compound  symmetry  theory  remark  result
hexagonal TaSi$_{2}$(0001)/TaN(10$\bar{1}$0) (P$\bar{6}$m2) junction  -  r2SCAN+rVV10  -  separation work 2.68 J m⁻²; closest atomic contact across the interface 1.82 Å; work function of TaSi$_{2}$ minus that of TaN -0.964 eV
P-3m1 SrMg2As2(10-11) on F-43m InP(110)  -  r2SCAN+rVV10 with HSE06 band edges  -  valence-band edge of SrMg$_{2}$As$_{2}$ above that of InP 0.285 eV; conduction-band edge of SrMg$_{2}$As$_{2}$ above that of InP 0.762 eV
cubic Au(111)/monoclinic Bi$_{2}$Ti$_{4}$O$_{11}$(20$\bar{1}$) junction, lattice match 2  -  r2SCAN+rVV10  -  closest atomic contact across the interface 2.27 Å; interface dipole potential 0.749 eV
MgSTe (62.5% Te)/ZnCdTe (81.25% Zn) interface on a (110) Zn$_{0.9375}$Mg$_{0.0625}$Te substrate  -  HSE06 + SOC  -  conduction-band edge of Zn$_{0.8125}$Cd$_{0.1875}$Te above that of MgS$_{0.375}$Te$_{0.625}$ -0.0284 eV; valence-band edge of MgS$_{0.375}$Te$_{0.625}$ above that of Zn$_{0.8125}$Cd$_{0.1875}$Te -0.947 eV; calculated energy gap of MgS$_{0.375}$Te$_{0.625}$ 2.78 eV; calculated energy gap of Zn$_{0.8125}$Cd$_{0.1875}$Te 1.80 eV
orthorhombic AlGaN$_{2}$(100) [wurtzite (11-20)]/tetragonal HfSiO$_{4}$(110) junction  -  r2SCAN+rVV10  -  separation work 1.28 J m⁻²; closest atomic contact across the interface 1.79 Å; interface dipole potential -0.515 eV
cubic LaSn$_{3}$(110) on tetragonal BaTiO$_{3}$(110)  -  r2SCAN+rVV10 with HSE06 band edges  this method failed a lab check: a barrier's change between two metals on one substrate  n-type Schottky barrier height 0.0371 eV; p-type Schottky barrier height 3.25 eV
Fm-3m Cu(100) on I4/m Ti5Se4(110)  -  r2SCAN+rVV10  -  separation work 1.53 J m⁻²; closest atomic contact across the interface 2.51 Å; work function of Cu minus that of Ti$_{5}$Se$_{4}$ 1.10 eV
cubic Li(100)/hexagonal YbSi$_{2}$(11$\bar{2}$0) junction, lattice match 4  -  r2SCAN+rVV10  -  separation work 1.41 J m⁻²; closest atomic contact across the interface 2.52 Å
tetragonal Ni$_{2}$B(110)/W(110) (Im$\bar{3}$m) junction  -  r2SCAN+rVV10  -  separation work 5.24 J m⁻²; closest atomic contact across the interface 2.34 Å; work function of Ni$_{2}$B minus that of W -0.179 eV
2H-AlCuO$_{2}$  P6$_{3}$/mmc  r2SCAN  -  ε$_{misfit}$ on Si(111) (best match with symmetry retained) 17.2 %; smallest commensurate supercell area on Si(111) with at most 2% strain 90 Å²; lattice mismatch strain with Si(111) for the best simple match that retains symmetry 21.9 %; ε$_{misfit}$ on Si(111) (best simple lattice match) 21.9 %
P6/mmm MgB2(0001) on I41/amd TiO2(112)  -  r2SCAN+rVV10  -  closest atomic contact across the interface 1.45 Å; interface dipole potential 0.129 eV
AlP(110) contacted by Bi  -  r2SCAN with HSE06 band edges  this method failed a lab check: a barrier's change between two contacts on one III–V crystal; this method failed a lab check: a barrier's change between two nitrides or other such compounds on Si or Ge  n-type Schottky barrier height 0.786 eV; p-type Schottky barrier height 1.47 eV
cubic Fe(111)/cubic Ir(111) junction  -  r2SCAN+rVV10  -  separation work 4.73 J m⁻²; closest atomic contact across the interface 2.37 Å; work function of Fe minus that of Ir -1.70 eV
La2Zr2O7  Fd-3m  HSE06  -  calculated E$_{g}$^dir 5.60 eV
hexagonal SrAg$_{5}$(0001)/hexagonal ZrB$_{2}$(0001) junction  -  r2SCAN+rVV10  -  separation work 3.73 J m⁻²; closest atomic contact across the interface 2.55 Å; work function of SrAg$_{5}$ minus that of ZrB$_{2}$ -2.37 eV
amorphous Al$_{0.5}$Mg$_{0.5}$O$_{0.76}$N$_{0.33}$ on a GaN substrate  -  dielectric-dependent PBE0  a learned potential made the glass  calculated insulator bandgap E$_{g}$ 4.75 eV